BiRuO4 in P21/c, #14, (001)-oriented surface, 11.0-Å-thick slab | BEEF-vdW (remark: doubtful: it includes the strain energy of another functional's geometry) | surface energy 0.56 J/m2
SrTeF6 in C2/m, #12, (100)-oriented surface, 4.5-Å-thick slab | GGA-PBEsol | electron affinity 2.85 eV
Rb2LiAs in Cmcm, Mn substituting for Li, 1 in 8 | GGA-PBEsol | substitution energy 1.50 eV
Si5C3 in P3m1 | r²SCAN | lattice constant a 3.196 Å | lattice constant c 11.07 Å | density 2.993 g/cm³ | mean distance to the nearest neighbour 1.904 Å | shortest distance between two atoms 1.888 Å
RhMgSr2O6 in I4/m, #87 | HSEsol (remark: not the ground state) | largest spin moment on one atom 1.449 μB
La6Sn3O2 in I4/mmm, (101) surface, 9.5 Å film | BEEF-vdW | density of states within about 0.2 eV of the Fermi level 0.956 states/eV per atom
NbTiN2 in P2/m, #10, V_Nb^0 center (site 1 of 2), simulation box of 24 atoms | TPSS | density of states within about 0.4 eV of the Fermi level 0.375 states/eV per atom
Ir2NiO6 in P42/mnm, (001) surface, 13.9 Å film | GGA-PBEsol | net magnetic moment 0.26 μB/atom
TiO2 in Pnma, #62, (001)-oriented surface, 4.5-Å-thick slab | r²SCAN | mean distance to the nearest neighbour 1.855 Å | distance between the film's outermost nuclei 3.242 Å | shortest distance between two atoms 1.804 Å
ordered Mg0.25Zn0.75Se0.75Te0.25 in P3m1, #156, Bi_Te center, 1 of 4 replaced | GGA-PBEsol (remark: doubtful: the moment doesn't fit the electron count, so bands are partly filled on this k-mesh) | net spin moment of the cell 0.556 μB | largest spin moment on one atom 0.121 μB
Ag3Pt2 in I4/mmm, #139, (101)-oriented surface, 8.3-Å-thick slab | r2SCAN+SOC (remark: doubtful: it includes the strain energy of another functional's geometry) | surface energy 1.33 J/m2
NbHf4C5 in I4/m, #87, (100)-oriented surface, 7.2-Å-thick slab | GGA-PBEsol | work function 3.42 eV
Pt5Mo in P-62m, #189 | HSE | computed band gap 0.00 eV
Bi3In2Ca2 in C2/m, #12, (001)-oriented surface, 10.5-Å-thick slab | EV93 | density of states within about 0.2 eV of the Fermi level 0.405 states/eV per atom
Ru4Mn2ScHf5 in I4/mmm, #139 | vdW-DF2 | net magnetic moment 0.06 μB/atom
Ni2MnW in I4/mmm, #139 | GGA-PBEsol | density of states within about 0.2 eV of the Fermi level 0.771 states/eV per atom | mean Fermi velocity 3.169 10⁵ m/s | spin polarisation near the Fermi level -19.98 % | shear modulus (Hill average) 112.9 GPa | Young's modulus (Hill average) 295.4 GPa | elastic constant C11 322.1 GPa